Calculated properties

With DFT-HSE06, we obtain for Ag2HgS3SiTe (space group Cm) a calculated E_gap of 1.1 eV.

With DFT-HSE06, we obtain for neutral antisite indium on the arsenic sublattice (site 4 of 7) in As7Ga2In5 (space group P1) (28 atoms/cell) (remark: doubtful: the run may have ended in a false, metastable or unconverged electronic or spin state) a calculated E_LUMO − E_HOMO of 0.000 eV, a net magnetic moment of the simulation cell (spin only) of 0.000 μ_B and a largest on-site spin moment of 0.000 μ_B.

With WC, we obtain for the (100) surface of CoNiInSb (space group P21) (14.6 Å film) a work function φ of 4.3 eV.

With DFT-PBEsol, we obtain for BaMgAg2In (space group I-4m2) a ΔEf of -0.3 eV/atom.